First-principles data

monoclinic Zn3K2H8 in P21/c, #14 by r2SCAN => E_f -0.17 eV atom⁻¹
hexagonal AlTiB4 in P6/mmm, #191 by r2SCAN => shear modulus 168 GPa, modulus of elasticity in tension 402 GPa
rhombohedral VMg2B5 in R-3m, #166 by r2SCAN => net magnetization 0.00 μB per atom
monoclinic NiCo9Fe5Si5 in P21, #4, (100) face by RPBE => H adsorption energy (RPBE) -0.53 eV, RPBE-calculated adsorption energy E_ads for OH -0.08 eV, RPBE ΔΔE_ads (H − OH) -0.45 eV
monoclinic NbCrYCaO6 in Pc, #7 by r2SCAN => shear modulus 87 GPa, modulus of elasticity in tension 226 GPa
tetragonal TaScN in P4/nmm, #129 by r2SCAN => density 9.57 g/cm3, energy relative to competing phases 87 meV atom⁻¹, E_coh 6.94 eV atom⁻¹, Fermi-level density of states 0.54 per eV per atom
orthorhombic Y3As2Se in Immm, #71 by r2SCAN => E_f -1.95 eV atom⁻¹
Co3Ni2BeGe3 in P3m1 by r2SCAN => density 8.42 g/cm3, energy relative to competing phases 163 meV atom⁻¹, E_coh 4.37 eV atom⁻¹, Fermi-level density of states 0.45 per eV per atom
triclinic Al4Zn5S11 in P1, #1 by r2SCAN => density 3.19 g/cm3, energy relative to competing phases 36 meV atom⁻¹, E_coh 3.81 eV atom⁻¹
Cs4HfIn4SiP8 in I222 by r2SCAN+rVV10 => mean atomic volume 29.4 A^3/atom
tetragonal Al2PdNiSi2 in P-4m2, #115 by r2SCAN => shear modulus 66 GPa, modulus of elasticity in tension 172 GPa
orthorhombic W4Cu2O11Te2 in Cmcm, #63 by r2SCAN => E_f -1.81 eV atom⁻¹
pyrite-type PtBi2 in Pa-3, (111) surface by r2SCAN+rVV10 => surface formation energy 0.92 J/m^2
monoclinic YLa4ON4 in C2/m, #12, (101) face by r2SCAN+rVV10 => surface formation energy 1.00 J/m^2
trigonal TcSn16Zr6CeO48 in P3, #143 by r2SCAN => shear modulus 95 GPa, modulus of elasticity in tension 245 GPa
trigonal Al8CO4N4 in P3, #143 by HSE06 => calculated lowest direct bandgap 4.68 eV